First-principles data

CsInClBr in P4mm by DFT (r2SCAN) -> theoretical electronic band gap 3.02 eV
Cs<sub>2</sub>Te<sub>3</sub> in Cmc2<sub>1</sub> by HSE06@PBE -> theoretical electronic band gap 1.09 eV
WNbC in P3m1 by AM05 -> theoretical electronic band gap 0.00 eV
Mg<sub>3</sub>CdZn<sub>4</sub>O<sub>8</sub> in Pm by DFT-PBE -> theoretical electronic band gap 1.41 eV